With VASP (PBEsol), we obtain for WS2 grown at 1100 °C (anion share 1) with Nb at a doping level of 10^20.7 cm⁻³ (remark: in holes, at the solubility limit) a log10 of the doping limit per cm³ of 20.86.